First-principles data

When Ru3Zn [Pmma] is calculated with DFT (LDA), the theoretical bandgap is 0.0 eV. When Bi$_7$Ni$_3$GaSiO$_{24}$ [P2/c] is calculated with r2SCAN+U, the shear modulus G is 72 GPa and the Young modulus is 187 GPa. When a (010)-oriented surface of CsCuZrSe$_3$ [Cmcm] is calculated with DFT (r2SCAN), the IP is 1.6 eV. When a (12$\bar{3}$2)-oriented surface of Sr$_3$YScO$_6$ [R$\bar{3}$c] is calculated with DFT (r2SCAN), the surface formation energy is 1.2 J m⁻².